- C20H14O2 [P-1]: r2SCAN + spin-orbit coupling spin-orbit-induced spin splitting in the valence band 0.00 meV, linear spin-splitting coefficient for holes 0.00 eV Å, conduction-band spin splitting 0.00 meV, conduction band spin splitting parameter α_c 0.00 eV Å
- Rb2PbNb2O7 [Imm2]: r2SCAN + spin-orbit coupling spin-orbit-induced spin splitting in the valence band 0.00 meV, linear spin-splitting coefficient for holes 0.08 eV Å, conduction-band spin splitting 30 meV, conduction band spin splitting parameter α_c 0.14 eV Å
- NaBa3PaO6 [R-3c]: r2SCAN + spin-orbit coupling spin-orbit-induced spin splitting in the valence band 0.00 meV, linear spin-splitting coefficient for holes 0.00 eV Å, conduction-band spin splitting 0.00 meV, conduction band spin splitting parameter α_c 0.00 eV Å
- Bi1 Rb3 Se3 [P213]: r2SCAN + spin-orbit coupling spin-orbit-induced spin splitting in the valence band 17 meV, conduction-band spin splitting 6 meV, conduction band spin splitting parameter α_c 0.12 eV Å
- Cs2CeMg3Cl12 [R-3m]: r2SCAN + spin-orbit coupling spin-orbit-induced spin splitting in the valence band 0.00 meV, linear spin-splitting coefficient for holes 0.00 eV Å, conduction-band spin splitting 0.00 meV, conduction band spin splitting parameter α_c 0.00 eV Å
- C7H8ClN3O4S2 [P21]: r2SCAN + spin-orbit coupling spin-orbit-induced spin splitting in the valence band 0.00 meV, conduction-band spin splitting 0.00 meV
- SrAg2SeS [I4cm]: r2SCAN + spin-orbit coupling spin-orbit-induced spin splitting in the valence band 0.00 meV, linear spin-splitting coefficient for holes 0.12 eV Å, conduction-band spin splitting 0.00 meV, conduction band spin splitting parameter α_c 0.14 eV Å
- C8H5F [P21/c]: r2SCAN + spin-orbit coupling spin-orbit-induced spin splitting in the valence band 0.00 meV, linear spin-splitting coefficient for holes 0.00 eV Å, conduction-band spin splitting 0.00 meV, conduction band spin splitting parameter α_c 0.00 eV Å
- barium trisulfide (BaS3) [Aea2]: r2SCAN + spin-orbit coupling spin-orbit-induced spin splitting in the valence band 0.00 meV, conduction-band spin splitting 0.00 meV
- MgTeO4 [Pnc2]: r2SCAN + spin-orbit coupling spin-orbit-induced spin splitting in the valence band 0.00 meV, conduction-band spin splitting 0.00 meV
- Ag1 K1 Li1 P1 S4 [I-4]: r2SCAN + spin-orbit coupling spin-orbit-induced spin splitting in the valence band 0.00 meV, linear spin-splitting coefficient for holes 0.05 eV Å, conduction-band spin splitting 0.00 meV
- Cl6 Cs2 Th1 [P-3m1]: r2SCAN + spin-orbit coupling spin-orbit-induced spin splitting in the valence band 0.00 meV, linear spin-splitting coefficient for holes 0.00 eV Å, conduction-band spin splitting 0.00 meV, conduction band spin splitting parameter α_c 0.00 eV Å
- full-Heusler Fe2NbAl: r2SCAN + spin-orbit coupling spin-orbit-induced spin splitting in the valence band 0.00 meV, linear spin-splitting coefficient for holes 0.00 eV Å, conduction-band spin splitting 0.00 meV, conduction band spin splitting parameter α_c 0.00 eV Å
- Rb2LiGaSb2 [Ibam]: r2SCAN + spin-orbit coupling spin-orbit-induced spin splitting in the valence band 0.00 meV, linear spin-splitting coefficient for holes 0.00 eV Å, conduction-band spin splitting 0.00 meV, conduction band spin splitting parameter α_c 0.00 eV Å
- C16H12N6O2 [P21/c]: r2SCAN + spin-orbit coupling spin-orbit-induced spin splitting in the valence band 0.00 meV, linear spin-splitting coefficient for holes 0.00 eV Å, conduction-band spin splitting 0.00 meV, conduction band spin splitting parameter α_c 0.00 eV Å
- CsLiMgS2 [C2/m]: r2SCAN + spin-orbit coupling spin-orbit-induced spin splitting in the valence band 0.00 meV, linear spin-splitting coefficient for holes 0.00 eV Å, conduction-band spin splitting 0.00 meV, conduction band spin splitting parameter α_c 0.00 eV Å
- As2 Ba2 Cd2 O1 [P63/mmc]: r2SCAN + spin-orbit coupling spin-orbit-induced spin splitting in the valence band 0.00 meV, linear spin-splitting coefficient for holes 0.00 eV Å, conduction-band spin splitting 0.00 meV, conduction band spin splitting parameter α_c 0.00 eV Å
- Ba4 Bi1 O15 Sc1 Ti4 [Cmmm]: r2SCAN + spin-orbit coupling spin-orbit-induced spin splitting in the valence band 0.00 meV, linear spin-splitting coefficient for holes 0.00 eV Å, conduction-band spin splitting 0.00 meV, conduction band spin splitting parameter α_c 0.00 eV Å
- Cs1 Tl1 [Fddd]: r2SCAN + spin-orbit coupling spin-orbit-induced spin splitting in the valence band 0.00 meV, linear spin-splitting coefficient for holes 0.00 eV Å, conduction-band spin splitting 0.00 meV, conduction band spin splitting parameter α_c 0.00 eV Å
- potassium tetraborate (K2B4O7) [P-1]: r2SCAN + spin-orbit coupling spin-orbit-induced spin splitting in the valence band 0.00 meV, linear spin-splitting coefficient for holes 0.00 eV Å, conduction-band spin splitting 0.00 meV, conduction band spin splitting parameter α_c 0.00 eV Å
- Cu1 I1 P4 S3 [Cmce]: r2SCAN + spin-orbit coupling spin-orbit-induced spin splitting in the valence band 0.00 meV, linear spin-splitting coefficient for holes 0.00 eV Å, conduction-band spin splitting 0.00 meV, conduction band spin splitting parameter α_c 0.00 eV Å
- Ac4 Au1 Na1 O8 [Cmmm]: r2SCAN + spin-orbit coupling spin-orbit-induced spin splitting in the valence band 0.00 meV, linear spin-splitting coefficient for holes 0.00 eV Å, conduction-band spin splitting 0.00 meV, conduction band spin splitting parameter α_c 0.00 eV Å
- C23H16S [P-1]: r2SCAN + spin-orbit coupling spin-orbit-induced spin splitting in the valence band 0.00 meV, linear spin-splitting coefficient for holes 0.00 eV Å, conduction-band spin splitting 0.00 meV, conduction band spin splitting parameter α_c 0.00 eV Å
- C4H9NO3 [P212121]: r2SCAN + spin-orbit coupling spin-orbit-induced spin splitting in the valence band 0.00 meV, conduction-band spin splitting 0.00 meV